Calculated properties

r2SCAN+rVV10 predicts that trigonal Gd2GeAt2 (#164) has an electrons per atom (filled shells, Gd 5d) of 1.9, a band centre from the valence band top (filled shells, Gd 5d) of -2.17 eV, an electrons per atom (filled shells, Gd 4f) of 7.1, a band centre from the valence band top (filled shells, Gd 4f) of -5.27 eV, an electrons per atom (filled shells, Ge 4s) of 1.4 and a band centre from the valence band top (filled shells, Ge 4s) of -7.47 eV.
DFT (r2SCAN) gives tetragonal NiRh2Ir (#99) a sizes of spin moments (with spin-orbit coupling, Ni) of 0.47 μB, a sizes of spin moments (with spin-orbit coupling, Rh) of 0.13 μB and a net spin moment (with spin-orbit coupling) of 0.59 μB per formula unit.
DFT (r2SCAN) predicts that ScPd4Sn (C2/m) has a colour CIELAB (L*) of 73, a colour CIELAB (a*) of 4, a colour CIELAB (b*) of -1 and a colour CIELAB (C*) of 4.
DFT (r2SCAN) predicts that monoclinic Sc5MoN6 (#12) has a states at the Fermi level per eV per atom of its element (Sc 3d) of 0.045, a states at the Fermi level per eV per atom of its element (Mo 4d) of 0.73 and a states at the Fermi level per eV per atom of its element (N 2p) of 0.080.